DFT results

nitrogen incorporated in place of oxygen in the amorphous Ga₂O₃ network, at an O site with original Ga–O bond lengths of 1.79, 1.86 and 1.98 Å by HSE06 (relaxed in HSE06) (remark: a learned potential made the glass; not checked against measurements, and a related check on crystals missed; one site in one model) -> correlation energy U including structural relaxation 0.91 eV